compound, space group, theory, magnetization M [Bohr magnetons per atom]
W2Si3As3Se4, P-6, r²SCAN+rVV10, 0.00